Calculated properties

Task: estimate the HSE06+D3(BJ) result for a two-dimensional (2D) nanosheet of monoclinic Ga6Se5S (Cm) (1 monolayer).
Answer: computed minimum direct band gap 3.050 eV

Task: estimate the vdW-DF-cx result for Au substituting for Cu in MgCuO2 (Cmme) (1 in 8).
Answer: electronic DOS in a window of about ±0.4 eV centered on the Fermi energy 0.253 states/eV per atom

Q: What does HSE06 give for a (10-10)-oriented trigonal Y2ZrZn3 surface (P-3m1) (film thickness 16.8 Å)?
A: The computed energy gap is 0.00 eV.

Task: estimate the r²SCAN+D3(BJ)-ATM result for a (1 0 0)-oriented monoclinic SnTaO3 surface (C2) (film thickness 5.2 Å).
Answer: CBM depth below vacuum 4.31 eV

Q: What does HISS give for a film, in (001) orientation, of RhSb (≈10 Å thick, Sb → As substitution at the outermost Sb sites)?
A: The computed energy gap is 0.00 eV.

Task: estimate the r²SCAN result for a film, in (100) orientation, of YPd2Ga (~7 Å thick).
Answer: electronic DOS in a window of about ±0.2 eV centered on the Fermi energy 0.593 states/eV per atom

Task: estimate the r²SCAN result for a two-dimensional (2D) nanosheet of rhombohedral SnPS3 (R-3) (2-layer stack).
Answer: valence band maximum below the vacuum level 5.88 eV

Task: estimate the r²SCAN result for a sulfur-on-tellurium substitution in hexagonal Zn3Se2Te (P63mc) (x_S = 16.7%).
Answer: computed largest energy gap near the Fermi level 1.079 eV and computed HOMO-LUMO gap 1.079 eV

Q: What does HSE03 give for a phosphorus-on-nitrogen substitution in rhombohedral Y5N (R-3m) (1 out of 4)?
A: The electronic DOS in a window of about ±0.4 eV centered on the Fermi energy is 1.031 states/eV per atom.

Task: estimate the LDA result for orthorhombic Ta2NbW6Al3 (Immm) (remark: doubtful: it includes the strain energy of another functional's geometry).
Answer: E_form 0.14 eV/atom

Q: What does r²SCAN+D3(BJ) give for a two-dimensional (2D) nanosheet of trigonal Mg2Al2Se3Te2 (P-3m1) (1 monolayer)?
A: The cleaving energy is 0.25 J/m^2.

Task: estimate the LDA result for a film, in (11-20) orientation, of ScInS2 (approximately 7 Å thick, indexed in the unit cell of the ordered structure).
Answer: CBM depth below vacuum 4.26 eV